Calculated properties

We ran B2GP-PLYP-D3(BJ)//ωB97X-D3(BJ) on the gas-phase dissociative ionization e⁻ + BHEt → BEt⁺ (rearranged) + H + 2 e⁻ (remark: not checked against measurements) and found that its thermochemical threshold E$_{th}$(0 K) is 11.65 eV.
We ran B2GP-PLYP-D3(BJ)//ωB97X-D3(BJ) on the gas-phase ion-pair formation e⁻ + MoCl5(NHMe) → MoCl4(NHMe)⁺ + Cl⁻ + e⁻ (remark: not checked against measurements) and found that its thermochemical threshold E$_{th}$(0 K) is 6.48 eV.